crystal	space group	case	functional	result
SrZrWN₃	P3m1	wavelength: 633, thickness: 10	DFT (PBEsol)	smallest principal plasma frequency ħω_p 2.93 eV; reflectance (633 nm) 49 %; localised surface plasmon Q factor (−ε1/ε2) for 633 nm light 0.00; L* 76; a* (CIE 1976 L*a*b*) -9; yellowness (b*) 20
Ca2PdGe3	P6/mmm	-	r2SCAN meta-GGA	smallest principal plasma frequency ħω_p 3.01 eV; solar absorptance αs (flat surface) 54 %; localised surface plasmon Q factor (−ε1/ε2) for 633 nm light 0.00; reflectance (633 nm) 37 %; T_vis (daylight, 10 nm thick film) 26 %; difference in %R between polarizations (λ = 633 nm) 26 points
Zr2SnN	P63/mmc	wavelength: 633, thickness: 10	r²SCAN+rVV10	smallest principal plasma frequency ħω_p 3.47 eV; reflectance (633 nm) 50 %; localised surface plasmon Q factor (−ε1/ε2) for 633 nm light 0.00; L* 78; a* (CIE 1976 L*a*b*) -1; yellowness (b*) -4
ScPd	Pm3̄m	wavelength: 633, thickness: 10	r2SCAN meta-GGA	smallest principal plasma frequency ħω_p 6.77 eV; lowest plasmon energy ħω_pl 10.68 eV; energy width ΔE of the transparent range above the lowest plasmon resonance 0.23 eV; reflectance (633 nm) 59 %; localised surface plasmon Q factor (−ε1/ε2) for 633 nm light 0.97; L* 71